## second transition state for Al–O bond cleavage in Al(OH)2(H2O)-OAl(OH)2(H2O) (Al2O3 cluster model) by H2SO4 in aqueous solution, 3 further explicit waters, etchant at 1 mol/L, its parts already together, a path on which the metal first binds the new group; at this point: Al-O breaks and 2 H transfers
ωB97M-V/SMD//B3LYP-D4 results
Al-O Wiberg bond order (bond to the leaving group): 0.24
intrinsic atomic orbital charge on the central Al: 1.45 e
intrinsic atomic orbital charge on the leaving O: -0.76 e

## the third transition state in the aqueous cleavage of the Al-O bond of Al(OH)2(H2O)-OSi(OH)3 (a cluster model of a silicate of Al) by HCl, 3 further explicit waters, etchant at 1 mol/L, its parts already together, a path on which the metal first binds the new group; at this point: Al-O breaks
ωB97M-V/SMD//B3LYP-D4 results
Al-O Wiberg bond order (bond to the leaving group): 0.16
intrinsic atomic orbital charge on the central Al: 1.38 e
intrinsic atomic orbital charge on the leaving O: -0.87 e